First-principles data

With HSE06, we obtain for a Si dangling bond (backed by two Si and one O) with As in place of the Si near the interface of SiO2 on Si0.75Ge0.25(001) strained to Si (0.8 Å into the Si0.75Ge0.25 from interface 2) (remark: one site in one model; this method missed its lab check) a one third of the trace of the 75As hyperfine tensor A, atom with the most spin, charge state -1 of 43.2 MHz.
Calculations on an As dangling bond (backed by two Ga and one As) with added NH2 near the interface of Al2O3 on As-terminated GaAs(001) (1.2 Å into the GaAs from interface 2, the lower As-terminated (001) face of GaAs against Al2O3) with HSE06 (remark: one site in one model; the passivant also bonds to other atoms; this method missed its lab check) yield a one third of the trace of the 75As hyperfine tensor A, atom with the most spin, charge state -1 of 586.4 MHz.